DFT results

Compound, Space group, Case, Functional, Result
MoZr₂Si₆, C222, -, PBEsol, min. optical phonon freq. at Γ (imag. as negative) 118.8 cm^-1
ZnAuLa₂Si₂, P6̄m2, -, HSE06, calculated E_gap 0.00 eV
TiRu3Al2, P-3m1, "(11-20) surface, 8.5 Å film", PET-OMat-S (machine-learned potential), γ_surf 2.23 J/m²
Ga5P2As2Sb, C2, -, MACE-MPA-0+D3(BJ) (machine-learned potential), Θ_D (elastic) 327.7 K
CePdSb2, P4/nmm, "neutral Pd vacancy, 32-atom cell, from the pure elements", r²SCAN, formation energy 0.85 eV
ReTaSi, P31m, "Ti-on-Ta substitution (Ti_Ta), substituted fraction x = 1/9", HSE06, average DOS within approximately ±0.4 eV of the Fermi level 0.454 states/eV per atom
Nb₂YBa₃O₉, P3̄m1, "neutral Ba vacancy (V_Ba) (site 2 of 2), 30-atom supercell, referenced to the pure elements", PBEsol, formation energy 2.99 eV
Pb2HgO2Cl2, C2/m, "(010) surface, 9.7 Å film", r²SCAN, ⟨d_NN⟩ 2.369 Å; vertical distance between the film's topmost and bottommost nuclei 7.829 Å; minimum atomic pair distance r_min 2.013 Å